Simulation summary

Formula  Space group  experiment  Method  Remark  ΔHf [eV per atom]
nichromite (Cr2NiO4)  -  formation enthalpy -1375.7 kJ/mol (cubic, 298 K)  DFT-LDA  doubtful: it includes the strain energy of another functional's geometry  -1.9
Ti3CN2  Immm  -  LAK  doubtful: it includes the strain energy of another functional's geometry  -1.6
Cr2N2TaW  #99  -  r2SCAN meta-GGA  doubtful: it includes the strain energy of another functional's geometry  -0.5
As4CrK6Na  #31  -  DFT (PBE)  -  -0.3
CdGa2O6Sn  #187  -  r2SCAN meta-GGA  -  -1.4
In2GaAs3  I-4m2  -  PET-OMAD-S (machine-learned potential)  -  -0.2
AgF2H  #166  -  DFT (PBEsol)  -  -1.3
Ge2Sc2Se5  #164  -  rev-vdW-DF2  -  -1.0